Crystal  Case  Method  Remark  ΔE$_{B}$(O 1s, initial state) with respect to the pristine-film O average [eV]  O 1s binding energy shift in the initial-state approximation, relative to the same atom without the defect [eV]
reduced-density amorphous InGaZnO$_{4}$ (ρ = 5.53 g cm⁻³)  O atom (bonded to 1 In and 2 Ga; 3.05 Å from the defect) at interstitial H (charge -1; as H on metal; nearest metals Ga at 1.6 Å, Zn at 1.7 Å, Ga at 3.1 Å, Ga at 3.1 Å and Ga at 3.1 Å)  r2SCAN  not checked against measurements; a learned potential made the glass; usually not the lowest form at this charge; without the cell's charged background, about 0.2 eV higher per unit of positive charge; with the core hole its sign may differ  -0.03  -0.04